Calculated properties

RPBE predicts that Ni2IrPt2 (R-3m) (compare: mixture) has a GGA-RPBE atomic volume of 13.99 Å³ per atom, an energy of formation E_f at the RPBE level of -0.028 eV per atom and a largest magnetic moment on any atom in GGA-RPBE of 0.52 μ_B.